Computed values

## In3AlSb4 (No. 5), V(Sb)⁰ defect (next to 1 Al and 3 In), periodic cell with 48 atoms
r2SCAN results
average outward breathing displacement of the defect's nearest neighbours: -0.277 Å
maximum atomic displacement in the host lattice: 0.955 Å